DFT (PBEsol) predicts that the Mn2ZnAl (1 1 0) surface (P4/mmm) (7.7 Å film) has a net spin moment of 1.30 μ_B/atom. DFT (PBE) predicts that a film, in (0001) orientation, of Co (about 14 Å thick, with Fe for the outermost Co) has a net spin moment of 1.87 μ_B/atom. DFT (r2SCAN) gives the CsFe2As2 (1 0 1) surface (I4/mmm) (3.6 Å film) a net spin moment of 0.88 μ_B/atom. DFT (PBEsol) gives the CoCuAl2 (1 1 0) surface (P4/mmm) (8.1 Å film) a net spin moment of 0.06 μ_B/atom. DFT-LDA predicts that the (110) surface of TiReFeCo (P4mm) (6.2 Å film) (remark: doubtful) has a net spin moment of 0.42 μ_B/atom. DFT (r2SCAN) gives the CdNiSe2 (11-20) surface (R3m) (4.1 Å film) a net spin moment of 0.26 μ_B/atom. DFT (PBEsol) gives the RuIrCo3 (1 1 0) surface (I4mm) (5.5 Å film) (remark: doubtful) a net spin moment of 0.91 μ_B/atom. DFT-LDA predicts that the CrSn2 (0001) surface (P6_422) (9.9 Å film) has a net spin moment of 0.83 μ_B/atom. DFT-LDA predicts that a film, in (100) orientation, of CoFe (about 8 Å thick, with Ru for the outermost Fe) has a net spin moment of 2.04 μ_B/atom. DFT-LDA gives the (110) surface of CrS2 (I-42d) (9.0 Å film) a net spin moment of 0.66 μ_B/atom. hybrid DFT (HSE06) predicts that a film, in (110) orientation, of EuO (about 9 Å thick, with Gd for the outermost Eu) has a net spin moment of 3.70 μ_B/atom. DFT (PBEsol) predicts that a film, in (0001) orientation, of Al2O3 (about 9 Å thick, with V for the outermost Al) has a net spin moment of 0.20 μ_B/atom.